Simulation summary

Q: What does HSE06 give for Zr3N2 [R3m]?
A: The computed band gap is 0.00 eV.

Q: What does HSE06 give for Si4PN3 [C2/m]?
A: The computed band gap is 0.78 eV.

Q: What does HSE06 give for SnGeSeTe (010) [Cc] (12.6 Å film)?
A: The computed band gap is 0.87 eV.

Task: estimate the PBEsol result for Pb3P2Se6 [P-3].
Answer: computed band gap 0.55 eV

Q: What does PBEsol give for PtIBrCl [C2]?
A: The computed band gap is 0.44 eV.

Task: estimate the r2SCAN+D3(BJ) result for Yb3LuO4Cl4 [Pm] (remark: 4f levels left out).
Answer: computed band gap 5.04 eV

Q: What does HSE06 give for zircon-type CeSiO4?
A: The computed band gap is 3.31 eV.

Q: What does HSE06 give for a film with its surfaces parallel to the (001) planes of LaIr4Ge6 (about 9 Å thick (on the ordered crystal's own axes))?
A: The computed band gap is 0.00 eV.

Task: estimate the HSE12s result for CuCdGaS3 [Cm].
Answer: computed band gap 1.63 eV

Q: What does LDA give for InAl3PAs3 (11-20) [R3m] (10.1 Å film)?
A: The computed band gap is 0.88 eV.

Q: What does HISS give for AuAgIn (110) [I4mm] (9.0 Å film)?
A: The computed band gap is 0.00 eV.

Task: estimate the HSE06 result for Pb3S2Se (010) [P21/m] (8.4 Å film).
Answer: computed band gap 1.97 eV